Ca2AuZn (P21/m) by DFT (r2SCAN) => 450 nm reflectance 53 %, 550 nm reflectance 64 %, 633 nm reflectance 73 %, 650 nm reflectance 74 %
formicaite (calcium formate) by r2SCAN+rVV10 => magnitude of the H quadrupole coupling constant 0.172 MHz, frequency of the uppermost H NQR line 0.130 MHz, electric field gradient Vzz at C 4.29 ×10²¹ V/m², EFG asymmetry parameter η at the C site 0.46
V3Au2 (I4/mmm) by DFT (r2SCAN) => V 3d orbital occupancy per atom 3.9, band center ε_3d − EF of occupied V states -1.80 eV, Au 5d orbital occupancy per atom 9.6, band center ε_5d − EF of occupied Au states -5.02 eV
gallium diiodide (R3c) by r2SCAN+rVV10 => hole effective mass mh* in the (001) plane 6.7 m0, mh* along c 1.4 m0